{"formula": "InGaZnO4 (amorphous)", "case": "O atom (bonded to 2 In and 1 Ga; 3.86 Å from the defect) at interstitial H (charge +1; as a hydroxyl; nearest metals In at 2.6 Å, In at 2.7 Å, Ga at 3.0 Å, Ga at 3.0 Å and Zn at 3.4 Å)", "xc": "LAK on r2SCAN geometries", "remark": "such values missed their lab check; a learned potential made the glass", "quadrupole coupling C_Q of ¹⁷O [MHz]": 4.97}